Computed values

orthorhombic Ti5Si2P2 [Cmce, No. 64]
functional: r2SCAN meta-GGA
mean Bader basin volume V_Bader of Ti: 10.4 Å³
mean Bader basin volume V_Bader of Si: 19.6 Å³
mean Bader basin volume V_Bader of P: 21.8 Å³

rhombohedral SrLa2Pt [R-3m, No. 166]
functional: r2SCAN meta-GGA
ρλ along the worst axis: 28.5 ×10⁻¹⁶ Ω m²
transport spin polarization P_t: 0.0 %

monoclinic La3Mg2Bi6 [C2/m, No. 12]
functional: r2SCAN+rVV10
centre of gravity of the occupied Bi 6p states with respect to the Fermi energy: -2.45 eV

La3AlO [Pm-3m]
functional: r2SCAN+rVV10
bare Drude plasma energy: 3.91 eV
lowest volume plasmon energy E_p: 8.55 eV
plasmonic figure of merit −ε′/ε″ at 633 nm: 0.56
solar absorptance at zero transmittance: 39 %
fraction of daylight transmitted by a 10-nm-thick film: 26 %
interband ε_2 averaged over 800–2500 nm: 29

monoclinic Ca2ScRhO6 [P2_1/c, No. 14]
functional: r2SCAN meta-GGA
average volume per atom: 11.8 Å3/atom

orthorhombic Ca2LaAu2 [Pmmn, No. 59]
functional: r2SCAN meta-GGA
reflectivity for light of wavelength 450 nm: 51 %
reflectivity for light of wavelength 550 nm: 69 %
reflectivity for light of wavelength 633 nm: 66 %
reflectivity for light of wavelength 650 nm: 65 %

triclinic C10H8CdClN3S [P-1, No. 2]
functional: r2SCAN+rVV10
E_hull: 213 meV/atom
cohesion energy: 4.94 eV/atom
density: 2.10 g/cc

hexagonal Ti2Cu3Si [P6_3/mmc, No. 194]
functional: r2SCAN meta-GGA
magnetization M: 0.45 Bohr magnetons per atom

tetragonal Cs5Br4F [I4, No. 79]
functional: r2SCAN+rVV10 shifted to the HSE06 gap
long-wavelength refractive index: 1.62
high-frequency dielectric constant: 2.62
real refractive index (589 nm): 1.64
Δn(λ → ∞): 0.001
birefringence (λ = 589 nm): 0.000
Abbe number (ν_d): 40

orthorhombic Sr2LaCu2GaO7 [Ima2, No. 46]
functional: r2SCAN meta-GGA
rigidity modulus: 60.1 GPa
Young's modulus of elasticity: 155 GPa
negative ratio of transverse to axial strain: 0.29
density: 5.91 g/cc
hydrostatic bulk modulus: 124 GPa
universal anisotropy index A^U: 0.09

Ni2Si [P-62m]
functional: r2SCAN meta-GGA
elastic constant C11: 355 GPa
elastic constant C12: 183 GPa
elastic constant C13: 187 GPa
elastic constant C33: 212 GPa
elastic constant C44: 118 GPa

rhombohedral BaSrS2 [R3m, No. 160]
functional: HSE06 hybrid DFT
calculated E_g^dir: 3.74 eV
calculated electronic band gap E_g with SOC included: 3.31 eV